amorphous SiO2 with 4.1×10¹⁴ OH/cm², reaction O-H* + Ru(EtCp)(dmpd) → O-Ru(EtCp)* + Hdmpd (Ru(EtCp)(dmpd) = (2,4-dimethylpentadienyl)(ethylcyclopentadienyl)ruthenium) at a full inhibitor layer of butylphosphonic acid (bound by BuPO3H2 + OH* → PC4H10O3* + H2O; 3.4 per nm²), less one molecule per cell,, 1.45 nm² cell, gas at 10 Pa / transition-state theory on rev-vdW-DF2//r²SCAN+rVV10 (remark: not checked against measurements; an unconfirmed saddle; one patch of a glass that a learned potential made; the slab has a lower form; with estimated vibrations) / common logarithm of the net per-site reaction rate in s⁻¹ at 150 °C, competition from other reactions ignored: -13.4 / common logarithm of the net per-site reaction rate in s⁻¹ at 250 °C, competition from other reactions ignored: -11.1 / common logarithm of the net per-site reaction rate in s⁻¹ at 350 °C, competition from other reactions ignored: -9.6
reaction Al(iPr-amd)(CH3)2* → Al(iPr-amd)(CH3)* + CH3* on Al/Co-terminated CoAl(110), iPr-amd: N,N'-diisopropylacetamidinate / rev-vdW-DF2 (remark: this method puts whole depositions too far uphill) / ΔEr (each adsorbed species calculated separately): -0.85 eV
amorphous HfO2 with 6.7 OH per nm², reaction O-H* + HfCp(NMe2)3 → O-Hf(C5H5)(NMe2)2* + HNMe2 (HfCp(NMe2)3 = (cyclopentadienyl)tris(dimethylamido)hafnium) at a full inhibitor layer of isopropanol (bound by iPrOH + OH* → C3H7O* + H2O; 5.0 per nm²), 1.19 nm² cell, gas at 10 Pa / transition-state theory on optB88-vdW//r²SCAN+rVV10 (remark: not checked against measurements; a surface atom is drawn up, over an unknown barrier; from a constrained structure, not a true saddle; one patch of a glass that a learned potential made; with estimated vibrations) / common logarithm of the forward reaction rate coefficient (per second, from the adsorbed state) at 250 °C: -53.7
gas-phase dissociative ionization e⁻ + Si(O)HMe → Si(O)Me + H⁺ + 2 e⁻ / r²SCAN-D4//ωB97X-D3(BJ) (remark: not checked against measurements) / 0 K thermochemical threshold energy: 17.00 eV
(101) pentamolybdenum trisilicide surface (space group I4/mcm, no. 140), outer planes as cut: Mo/Si/Mo/MoSi at depths of 0.0/0.4/0.6/0.8 Å, axes: 9.7 × 9.7 × 4.9 Å / RPBE//rev-vdW-DF2 (remark: not checked against measurements) / work function: 4.29 eV
Ru(0001) with a (2×2) overlayer of 0.25 ML O in hcp hollow sites, reaction RuCp2 → Ru(C5H5)* + C5H5* (RuCp2 = bis(cyclopentadienyl)ruthenium), 1.01 nm² cell / optB88-vdW//r²SCAN+rVV10 (remark: not checked against measurements) / ΔE, separated reactants → adsorbed products, annealed surface: -1.22 eV
Si-for-Al and C-for-N co-substitution pair at the (21-30) 180° domain wall of wurtzite-structure AlN, an IDB* with a kink every 2½ cells, whose step moves those kinks, charge 0, defect at (0.333, 0.667, 0) and (-0.333, 0.333, 0) of the non-polar parent's cell, one defect per 82 Å² of wall / r²SCAN on r²SCAN+rVV10 geometries (remark: not checked against measurements) / binding energy between defect and domain wall, Eb > 0 for attraction: 0.069 eV / magnitude of the energy change of the defect from one domain to the other: 0.000 eV
Si dangling bond back-bonded to two Si and one O near the HfO2/Si(001) interface, 0.4 Å into the Si from interface 1, the upper (001) face of Si against HfO2, total charge 0, reaction: Si• + H2 → Si-H + H / r²SCAN + transition-state theory with a kT/h prefactor (remark: one path at one site in one model; the released atom ends up bonded, not free; the same calculation in HSE06 missed its lab check) / decadic logarithm of the forward rate constant in 1/s, corrected for zero-point energy, at 125 °C: 5.5 / decadic logarithm of the forward rate constant in 1/s, corrected for zero-point energy, at 400 °C: 8.8
H-terminated Si(001)-(2×1), band of the Ge-H stretch of GeH bonded to Ge and two Si (2 modes per cell) at the reacting site before the step BH3(g) + H* → BH2* + H2(g) (at a surface Ge atom next to Ge), 2.4 nm² cell / DFT (PBEsol) / intensity-weighted mean harmonic frequency: 2013 cm⁻¹
one Sn atom on free-standing graphene with a divacancy / rev-vdW-DF2 on r²SCAN+rVV10 geometries (remark: not checked against measurements; the highest hop lies on one face, not in the crossing; leaving the opening costs more) / activation energy for penetration of the sheet from its lowest-energy site: 1.51 eV
gaseous MoO(OEt), name: ethoxooxomolybdenum / ωB97M-V//ωB97X-D3(BJ) / cation relaxation energy (E_relaxed − E_neutral geometry): -0.15 eV / energy change of the anion on relaxation from the neutral geometry: -0.06 eV
missing O atom near the interface of amorphous HfO2 with amorphous SiO2, 0.3 Å into the amorphous HfO2 from interface 1, total charge 0, reaction: the O vacancy + H2 → 2 H on its cations / HISS (remark: one path at one site in one model; the H2 is bound to the site; the reactants have a lower arrangement; not checked against measurements) / initial-state energy, EIS, with the lone neutral site and H2 in the gas phase as the energy zero: 0.61 eV
[Zr(NH2O)(OH)3(H2O)2] dissolved in water, distorted pentagonal bipyramidal, singlet, ligand bound by 1 O on N and 1 amine N; ligand, in any protonation state: hydroxylamine / B3LYP-D4/C-PCM with no outer waters / highest vibrational wavenumber in the harmonic approximation: 3858 cm⁻¹
gaseous Co(CO), name: carbonylcobalt / binary-encounter-Bethe (BEB) theory on Hartree-Fock orbitals with an ωB97M-V threshold (remark: not checked against measurements; Hartree-Fock's electronic state may differ from DFT's; spin-contaminated) / Maxwell-averaged electron ionisation rate coefficient ⟨σv⟩ at Te = 2 eV: 8.5e-16 m³/s / Maxwell-averaged electron ionisation rate coefficient ⟨σv⟩ at Te = 3 eV: 3.7e-15 m³/s / Maxwell-averaged electron ionisation rate coefficient ⟨σv⟩ at Te = 5 eV: 1.4e-14 m³/s / Maxwell-averaged electron ionisation rate coefficient ⟨σv⟩ at Te = 10 eV: 5e-14 m³/s
hydrogenated amorphous silicon nitride (a-SiN:H, 20 at.% H, Si44N62H26 supercell), one NH3 molecule, at one cell's bottleneck, in a ring of 7 Si and 7 N atoms, centred 1.45 Å from the nearest atom of the undisturbed glass, closest contact H to H 1.67 Å / PBE0-D3(BJ) on r²SCAN+rVV10 geometries (remark: not checked against measurements; the glass is a bond-switching model; bonds of the glass change; for the intact gas, which may also react with the glass; a lower path may be missing; counted from a lower form of the glass) / activation energy for diffusion, from the most stable site to the top of the easiest path through the glass: 3.02 eV
isolated Ca atom on a suspended pristine 1T-PtS2 monolayer / r²SCAN+rVV10 (remark: not checked against measurements) / penetration barrier through the sheet from the landing site: 3.22 eV / activation energy for penetration of the sheet from its lowest-energy site: 3.39 eV
gas-phase ion-pair formation e⁻ + ZrCpBr3 → ZrBr3⁺ + Cp⁻ + e⁻ / PBE0-D3(BJ)//ωB97X-D3(BJ) (remark: not checked against measurements) / 0 K thermochemical threshold energy: 10.10 eV
bare (110) face of molybdenum, reaction Mo(NtBu)2(NMe2)2 → Mo(NtBu)(NMe2)2* + NtBu* (Mo(NtBu)2(NMe2)2 = bis(tert-butylimido)bis(dimethylamido)molybdenum) at a full inhibitor layer of (dimethylamino)trimethylsilane (bound by SiMe3(NMe2) → SiC5H14N* + ½ H2; 2.0 per nm²), 1.54 nm² cell, gas at 10 Pa / transition-state theory on rev-vdW-DF2//r²SCAN+rVV10 (remark: not checked against measurements; from a constrained structure, not a true saddle; its electronic state is in doubt; the inhibitors move aside, over an unknown barrier; with estimated vibrations) / common logarithm of the forward reaction rate coefficient (per second, from the adsorbed state) at 250 °C: -34.5
gaseous Fe(CO)3(OH2)⁺, quartet, cation of: aquatricarbonyliron / ωB97X-D3(BJ) (remark: a ground state's spin is unsure) / maximum Hirshfeld spin population on a single CO ligand: 0.05 / Hirshfeld spin population on the aqua ligand: 0.05
low-density non-crystalline InGaZnO4 (mass density 5.53 g/cm³), Zn atom (bonded to 4 O; 2.16 Å from the defect) at an O vacancy (charge 0; the missing O was bonded to 1 In, 1 Ga and 1 Zn; nearest metals Zn at 2.2 Å, In at 2.2 Å, Ga at 2.6 Å, Zn at 3.2 Å and Zn at 3.3 Å) / r2SCAN meta-GGA (remark: such values missed their lab check; a learned potential made the glass; it may ionize in a larger cell) / ⁶⁷Zn quadrupole coupling constant (C_Q): -32.8 MHz / quadrupolar asymmetry: 0.64
V_O in amorphous In-Ga-Zn-O (In:Ga:Zn = 3:1:2 at. ratio), 168-atom sample no. 1 / r²SCAN + transition-state theory (remark: a learned potential made the glass; not checked against measurements; corrected for the glass's own relaxation) / log10 of the defect diffusion coefficient in cm²/s for charge state +2 at 100 °C: -20.7 / log10 of the defect diffusion coefficient in cm²/s for charge state +2 at 200 °C: -16.4 / log10 of the defect diffusion coefficient in cm²/s for charge state +2 at 300 °C: -13.7 / log10 of the defect diffusion coefficient in cm²/s for charge state +2 at 400 °C: -11.7
Ir(C2H4)2Cp adsorbed on Si-terminated IrSi(011) (axes b < a < c) / rev-vdW-DF2 (remark: this method missed its lab check on binding energies; an adsorbed state has a lower form, perhaps behind a barrier) / harmonic free energy of adsorption at 10 Pa and 200 °C: 0.32 eV / harmonic free energy of adsorption at 10 Pa and 300 °C: 0.61 eV / harmonic free energy of adsorption at 10 Pa and 400 °C: 0.90 eV
bare Pt(111), reaction MoO2Cl2 → MoO2Cl* + Cl* at a full inhibitor layer of trimethoxy(propyl)silane (bound by Si(nPr)(OMe)3 → SiC6H15O3* + ½ H2; 1.8 per nm²), 1.67 nm² cell, gas at 10 Pa / transition-state theory on optB88-vdW//r²SCAN+rVV10 (remark: not checked against measurements; from a constrained structure, not a true saddle; the top may be a constrained point on the way into the layer; with estimated vibrations) / activation energy for reaction out of the adsorbed state from the Arrhenius equation at 400 °C: 0.24 eV / common logarithm of the forward reaction rate coefficient (per second, from the adsorbed state) at 400 °C: 11.3 / decadic logarithm of the reverse reaction rate constant, k in s⁻¹, at 400 °C: 8.6 / log10 of the site-normalized forward reaction rate in s⁻¹ at 400 °C, treating the reaction as irreversible: 2.6
reaction Ni(CH2CHCH2)Cp(g) + SiH2I2(g) → NiSi(s) + 8/5 CpH(g) + 1/5 H2(g) + 2 HI(g) / optB88-vdW//rev-vdW-DF2 (remark: this method missed its lab check, putting depositions too far uphill) / ΔEel for the reaction: 0.09 eV / Gibbs reaction energy at 200 °C, all gases at 1 bar each: -1.10 eV / Gibbs reaction energy at 300 °C, all gases at 1 bar each: -1.32 eV / Gibbs reaction energy at 400 °C, all gases at 1 bar each: -1.54 eV